Calculations on TiSiS (P4/nmm, #129) with r2SCAN meta-GGA yield a net magnetization of 0.00 μB per atom. With r2SCAN meta-GGA, we obtain for Tl₂SnF₆ (Fm3̄m, #225) a computed smallest valence-to-conduction band separation at the same k-point of 5.02 eV. Calculations on Sn₂TaF₉ (P3̄m1, #164) with HSE06 hybrid DFT yield a volume per atom of 19.2 A^3/atom. Calculations on LiScSe₂ (R3̄m, #166) with r2SCAN+rVV10 with independent particles and HSE06's gap, where absorption reaches 1 per μm (remark: by direct transitions alone, 1.03 eV above the indirect gap) yield an E(α = 1 μm⁻¹) of 3.00 eV. Calculations on LuAu₃ (Pmmn, #59) with r2SCAN+rVV10 yield a net magnetization of 0.00 μB per atom. With r2SCAN meta-GGA, we obtain for CaCdPb2 (P4/mmm) a net magnetization of 0.00 μB per atom. With r2SCAN meta-GGA, we obtain for Mg2Hg2Al (P3) (no spin) a density of 7.87 g/cm3, an E_coh per atom of 1.72 eV per atom and a DOS(E_F) of 0.33 per eV per atom. With DFT (PBEsol), we obtain for Li₃Ir₂ (R3̄m, #166) a density of 9.68 g/cm3 and a DOS(E_F) of 0.97 per eV per atom. Calculations on LiGaSi2O6 (C2/c) with r2SCAN meta-GGA yield a highest hole effective mass in any crystal direction of 28.02 mₑ, a splitting between the top two valence bands at the VBM of 0.20 eV, a minimum energy separation to the next conduction band for states near the CBM of 2.55 eV, a minimum VB1–VB2 splitting over states near the VBM of 0.07 eV, a splitting between the spin-up and spin-down conduction band minima of 0.00 eV and an energy separation between the VBM and the opposite-spin valence band edge of 0.00 eV. With r2SCAN+rVV10, we obtain for Ge2(BO3)I (P321) a volume per atom of 17.9 A^3/atom. Calculations on Na2CaRhSi (P4/nmm) with r2SCAN meta-GGA yield an avg. imaginary dielectric constant from band-to-band transitions (800–2500 nm) of 28.5, an average C_abs/V of a small sphere in water (λ = 700–1350 nm) of 8.2 μm² per μm³ and an average C_abs/V of a small sphere in water (λ = 400–700 nm) of 50.3 μm² per μm³. Calculations on CaZnPH (P3m1, #156) with r2SCAN meta-GGA yield a net magnetization of 0.00 μB per atom. With HSE06 hybrid DFT, we obtain for HgZn₂S₃ (Cmc2₁, #36) a computed band-gap energy of 2.17 eV. With r2SCAN+rVV10 with independent particles and HSE06's gap, at long wavelengths, we obtain for K2Te2 (P-62m) a static birefringence Δn (IPA) of 0.786 and an independent-particle refractive index in the long-wavelength limit of 2.16. With r2SCAN meta-GGA, we obtain for antiperovskite Co₃AlC a width of the energy window where the principal components of Re ε differ in sign of 0.00 eV, a C* of 6, a CIE L* of 77, an a* (CIE 1976 L*a*b*) of 2, a b* component in CIE L*a*b* color space of 5 and a minimum principal-axis plasma energy ħω_p,min of 3.82 eV. With perturbation theory (r2SCAN), we obtain for CuBSeS (I212121) (temperature: 300, bands: hse06, carriers: holes, doping: 19) an ion-clamped dielectric constant passed to AMSET of 8.4. Calculations on LiHgB3O6 (P21) with HSE06, of the electrons alone, at long wavelengths yield a double refraction of 0.226 and a refractive index of 1.625. With HSE06 hybrid DFT, we obtain for ScCN2H(CN2) (Cm) a computed band-gap energy of 3.88 eV. With r2SCAN meta-GGA, we obtain for LiTaF6 (R-3) a density of 4.71 g/cm3, an energy above the lowest-energy combination of other phases of -75 meV atom⁻¹ and an E_coh per atom of 5.34 eV per atom. With r2SCAN meta-GGA, we obtain for AlAsO4 (Cmmm) a conduction-band density of states effective mass of 0.35 mₑ, an electron effective mass in the lightest direction of 0.28 mₑ, a heaviest principal electron mass of 0.55 mₑ, an interband spacing to the next-higher band at the electron band edge of 3.63 eV, a density of states effective mass of holes m_dh of 1.35 mₑ and a m_h* along the lightest direction of 1.05 mₑ. With an independent-particle absorption spectrum (r2SCAN+rVV10, shifted to HSE06's gap), we obtain for NaAg₃Te₄ (Pnma, #62) a 589 nm birefringence of 1.346, a refractive index at 589 nm of 4.31 and a computed energy of the absorption threshold above the fundamental gap of 0.30 eV. Calculations on CaCdO₂ (P4/mmm, #123) with r2SCAN meta-GGA yield a computed E_P at the smallest direct gap of 2.44 eV. Calculations on Mg₆AuGa₂ (P6̄2m, #189) with r2SCAN meta-GGA yield a formation energy from the elements of -0.28 eV per atom. Calculations on CuFeSe₂ (I4̄2d, #122) with r2SCAN meta-GGA yield a density of 5.46 g/cm3 and an E_coh per atom of 3.76 eV per atom. When it is measured, the density is 5.45 g/cm³ (eskebornite, X-ray density).